Calculated properties

| Crystal | Space group | Case | Functional | Remark | Result |
|---|---|---|---|---|---|
| (BixSb1−x)2Te3 (x = 0.9) | No. 166 | random solid solution | r2SCAN+rVV10 | - | formation enthalpy -0.26 eV per atom |
| wurtzite MgTe | No. 186 | I dopant on a Te site | r2SCAN+rVV10 with HSE06 band edges | further charges may be stable | spectral width of the emission at T = 300 K (h⁺ capture, initial q = -1) 0.49 eV |